Calculated properties

## shorted capacitor of wurtzite Al0.67Sc0.33N (0001) on Pt(111) and under Hf-ended HfN(111), 8 cation planes thick, ordered alloy with zigzag chains of the rarer cation, fcc Pt and rock-salt HfN strained to fit the film, abrupt single-domain model, polarized away from the top interface, planes counted from the interface that the polarization points away from
r²SCAN+rVV10 results
remark: not checked against measurements
out-of-plane polar cation–anion displacement in cation layer 1: 0.54 Å
out-of-plane polar cation–anion displacement in cation layer 2: 0.54 Å
out-of-plane polar cation–anion displacement in cation layer 3: 0.54 Å
out-of-plane polar cation–anion displacement in cation layer 4: 0.54 Å
out-of-plane polar cation–anion displacement in cation layer 5: 0.54 Å
out-of-plane polar cation–anion displacement in cation layer 6: 0.54 Å

## short-circuited metal-insulator-metal stack (metal: W(110), insulator: wurtzite Al0.67Sc0.33N(0001)), 8 cation planes thick, ordered alloy with zigzag chains of the rarer cation, bcc W strained to fit the film, abrupt single-domain model, with 2/3 N added for each outermost cation at its top interface, polarized away from the top interface, planes counted from the interface that the polarization points away from
r²SCAN+rVV10 results
remark: not checked against measurements; an electrode reconstructed
out-of-plane polar cation–anion displacement in cation layer 1: 0.43 Å
out-of-plane polar cation–anion displacement in cation layer 2: 0.49 Å
out-of-plane polar cation–anion displacement in cation layer 3: 0.49 Å
out-of-plane polar cation–anion displacement in cation layer 4: 0.49 Å
out-of-plane polar cation–anion displacement in cation layer 5: 0.49 Å
out-of-plane polar cation–anion displacement in cation layer 6: 0.49 Å

## metal-ferroelectric-metal stack of (001)-oriented P4mm BaTiO3 and Cr(001) electrodes at zero bias, 16 cation planes thick, ending in TiO2 below and BaO above, bcc Cr strained to fit the film, abrupt single-domain model, polarized away from the top interface, reached by spontaneous reversal from the opposite polarity, planes counted from the interface that the polarization points away from
r²SCAN+rVV10 results
remark: not checked against measurements
out-of-plane polar cation–anion displacement in cation layer 1: 0.61 Å
out-of-plane polar cation–anion displacement in cation layer 2: 0.27 Å
out-of-plane polar cation–anion displacement in cation layer 3: 0.22 Å
out-of-plane polar cation–anion displacement in cation layer 4: 0.20 Å
out-of-plane polar cation–anion displacement in cation layer 5: 0.16 Å
out-of-plane polar cation–anion displacement in cation layer 6: 0.17 Å

## short-circuited TiN(111)/wz-Al0.67Sc0.33N(0001)/TiN(111) heterostructure with each electrode terminated by its Ti plane, 8 cation planes thick, ordered alloy with zigzag chains of the rarer cation, rock-salt TiN strained to fit the film, abrupt single-domain model, polarized from bottom to top, with one N vacancy in the layer of cation plane 4 from the bottom, one per 55 Å², neutral cell, planes counted from the interface that the polarization points away from
r²SCAN+rVV10 results
remark: not checked against measurements; the electrode is strained by up to 5.6%
out-of-plane polar cation–anion displacement in cation layer 1: 0.58 Å
out-of-plane polar cation–anion displacement in cation layer 2: 0.47 Å
out-of-plane polar cation–anion displacement in cation layer 3: 0.46 Å
out-of-plane polar cation–anion displacement in cation layer 4: 0.53 Å
out-of-plane polar cation–anion displacement in cation layer 5: 0.57 Å
out-of-plane polar cation–anion displacement in cation layer 6: 0.57 Å

## a shorted capacitor of wurtzite ZnO (0001) between WSi2(110) electrodes, 8 cation planes thick, tetragonal WSi2 strained to fit the film, abrupt single-domain model, planes counted from the interface that the polarization points away from
r²SCAN+rVV10 results
remark: not checked against measurements; the electrode is strained by up to 5.8%
out-of-plane polar cation–anion displacement in cation layer 1: 0.66 Å
out-of-plane polar cation–anion displacement in cation layer 2: 0.66 Å
out-of-plane polar cation–anion displacement in cation layer 3: 0.65 Å
out-of-plane polar cation–anion displacement in cation layer 4: 0.65 Å
out-of-plane polar cation–anion displacement in cation layer 5: 0.65 Å
out-of-plane polar cation–anion displacement in cation layer 6: 0.65 Å

## short-circuited metal-insulator-metal stack (metal: Rh(111), insulator: wurtzite Al0.86B0.14N(0001)), 8-cation-plane alloy film, zigzag-chain minority-cation order, Rh (fcc) strained to match, abrupt contacts, single-domain state, planes indexed from the contact P points away from
r²SCAN+rVV10 results
remark: not checked against measurements
out-of-plane polar cation–anion displacement in cation layer 1: 0.50 Å
out-of-plane polar cation–anion displacement in cation layer 2: 0.54 Å
out-of-plane polar cation–anion displacement in cation layer 3: 0.54 Å
out-of-plane polar cation–anion displacement in cation layer 4: 0.54 Å
out-of-plane polar cation–anion displacement in cation layer 5: 0.54 Å
out-of-plane polar cation–anion displacement in cation layer 6: 0.55 Å

## a shorted capacitor of tetragonal (P4mm) PbZr0.5Ti0.5O3 (001) between Co-ended CoAl(001) electrodes, 17 cation planes thick, ending in PbO, ordered alloy, CsCl-type CoAl strained to fit the film, abrupt single-domain model, planes counted from the interface that the polarization points away from
r²SCAN+rVV10 results
remark: not checked against measurements
out-of-plane polar cation–anion displacement in cation layer 1: 0.50 Å
out-of-plane polar cation–anion displacement in cation layer 2: 0.30 Å
out-of-plane polar cation–anion displacement in cation layer 3: 0.46 Å
out-of-plane polar cation–anion displacement in cation layer 4: 0.34 Å
out-of-plane polar cation–anion displacement in cation layer 5: 0.45 Å
out-of-plane polar cation–anion displacement in cation layer 6: 0.34 Å

## a shorted capacitor of tetragonal (P4mm) PbZr0.5Ti0.5O3 (001) between TiN(001) electrodes, 17 cation planes thick, ending in PbO, ordered alloy, rock-salt TiN strained to fit the film, abrupt single-domain model, planes counted from the interface that the polarization points away from
r²SCAN+rVV10 results
remark: not checked against measurements; the electrode is strained by up to 5.5%
out-of-plane polar cation–anion displacement in cation layer 1: 0.58 Å
out-of-plane polar cation–anion displacement in cation layer 2: 0.39 Å
out-of-plane polar cation–anion displacement in cation layer 3: 0.51 Å
out-of-plane polar cation–anion displacement in cation layer 4: 0.38 Å
out-of-plane polar cation–anion displacement in cation layer 5: 0.51 Å
out-of-plane polar cation–anion displacement in cation layer 6: 0.38 Å

## a shorted capacitor of polar (Pca21) Hf0.5Zr0.5O2 (111) between Pt(111) electrodes, 6 cation planes thick, ordered alloy, fcc Pt strained to fit the film, abrupt single-domain model, polarization counted from cubic fluorite, with 1/2 H added for each outermost cation at its top interface, polarized away from the top interface, planes counted from the interface that the polarization points away from
r²SCAN+rVV10 results
remark: not checked against measurements
out-of-plane polar cation–anion displacement in cation layer 1: 0.13 Å
out-of-plane polar cation–anion displacement in cation layer 2: 0.18 Å
out-of-plane polar cation–anion displacement in cation layer 3: 0.18 Å
out-of-plane polar cation–anion displacement in cation layer 4: 0.18 Å
out-of-plane polar cation–anion displacement in cation layer 5: 0.18 Å
out-of-plane polar cation–anion displacement in cation layer 6: 0.24 Å

## shorted MIM structure with TiC(001) plates and a (001)-oriented P4mm PbZr0.5Ti0.5O3 insulator, 17 cation planes thick, ending in (Zr,Ti)O2, ordered alloy, rock-salt TiC strained to fit the film, abrupt single-domain model, planes counted from the interface that the polarization points away from
r²SCAN+rVV10 results
remark: not checked against measurements; the electrode is strained by up to 7.7%
out-of-plane polar cation–anion displacement in cation layer 1: 0.37 Å
out-of-plane polar cation–anion displacement in cation layer 2: 0.40 Å
out-of-plane polar cation–anion displacement in cation layer 3: 0.33 Å
out-of-plane polar cation–anion displacement in cation layer 4: 0.42 Å
out-of-plane polar cation–anion displacement in cation layer 5: 0.32 Å
out-of-plane polar cation–anion displacement in cation layer 6: 0.42 Å